We ran HISS on a Ga dangling bond with three N back-bonds plus an added Cl atom near the interface between SiO2 and the polar faces of GaN (d = 0.6 Å into GaN, interface 1: Ga-polar GaN(0001)/SiO2) (remark: one site in one model; one charge is only metastable; a lower structure may be missing; the passivant doesn't stay bonded at the defect; the defect moves or rebonds away from this site; its depth differs with its charge; the same calculation in HSE06 missed its lab check) and found that its defect transition level (-1/-2) above E_V of GaN is 4.89 eV.